Simulation summary

formula; case; functional; remark; electron affinity [eV]
ordered In0.5Ga0.5S; 2D slab; r2SCAN+D3(BJ); doubtful; 4.1